Formula  Space group  Functional  Atomic volume [Å³/atom]
ordered Al0.5Ga0.5Sb0.5As0.5  #65  GGA-PBEsol  27.2
HfZr2N3  #11  MACE-MPA-0 (machine-learned potential)  12.0
BaSrPdAl  #160  PET-OMat-S (machine-learned potential)  37.2
Zr5S4  #87  PET-OMat-S (machine-learned potential)  20.4